First-principles data

## In2RhNiLa in P4/nmm
r2SCAN meta-GGA results
Fermi-level density of states: 0.59 per eV per atom